| formula | system | theory | remark | result |
|---|---|---|---|---|
| β-Si3N4(0001) with 6.0 OH and 6.0 NH per nm² | reaction O-H* + MoCl5 → O-MoCl4* + HCl at a full inhibitor layer of (dimethylamino)trimethylsilane (bound by SiMe3(NMe2) + H* → SiC3H9* + C2H7N; 2.0 per nm²), 1.50 nm² cell, gas at 10 Pa | transition-state theory on r2SCAN+rVV10 | not checked against measurements; from a constrained structure, not a true saddle; the slab has a lower form; with estimated vibrations | Arrhenius activation energy at 400 °C, relative to the adsorbed state 1.71 eV; base-10 logarithm of the Arrhenius A factor for reaction from the adsorbed precursor state in s⁻¹ at 400 °C 12.2; log10(k/s⁻¹) from the adsorbed state at 400 °C -0.6; log10 of the reaction probability per impingement at T = 400 °C -14.9 |
| a-SiO2 with a surface OH coverage of 4.1 per nm² | reaction O-H* + Hf(NMe2)4 → O-Hf(NMe2)3* + HNMe2 (Hf(NMe2)4 = tetrakis(dimethylamido)hafnium) at a full inhibitor layer of dichlorodimethylsilane (bound by SiMe2Cl2 + H* → SiC2H6Cl* + HCl; 2.8 per nm²), 1.45 nm² cell, gas at 10 Pa | transition-state theory on r2SCAN+rVV10 | not checked against measurements; from a constrained structure, not a true saddle; one patch of a glass that a learned potential made; the slab has a lower form; with estimated vibrations | Arrhenius activation energy at 250 °C, relative to the adsorbed state 0.11 eV; base-10 logarithm of the Arrhenius A factor for reaction from the adsorbed precursor state in s⁻¹ at 250 °C 9.9; log10(k/s⁻¹) from the adsorbed state at 250 °C 8.8; decadic logarithm of the reverse reaction rate constant, k in s⁻¹, at 250 °C 5.7; log10 of the reaction probability per impingement at T = 250 °C -4.9 |